We ran PBE on FeSb2 in Pnnm (-0.75% biaxial strain in the (010) plane) (remark: doubtful) and found that its average DOS within approximately ±0.2 eV of the Fermi level is 0.459 states/eV per atom. We ran RPBE on tetragonal Ba2MnO6Ti in No. 123 (remark: not the ground state; doubtful) and found that its average DOS within approximately ±0.2 eV of the Fermi level is 0.256 states/eV per atom and its spin polarization near EF is 61.35 %. We ran PBE on TiIn in R-3m and found that its average DOS within approximately ±0.2 eV of the Fermi level is 1.134 states/eV per atom and its Fermi-surface average of vF is 2.599 10⁵ m/s. We ran PBEsol on Fe2Co3Pt3 in P-4m2 (on the lattice of Fe2Co3Ni3) (remark: doubtful) and found that its average DOS within approximately ±0.2 eV of the Fermi level is 1.131 states/eV per atom.